{"compound": "GdGeO", "space_group": "C2/m, #12", "method": "PBEsol", "bulk elastic modulus [GPa]": 101}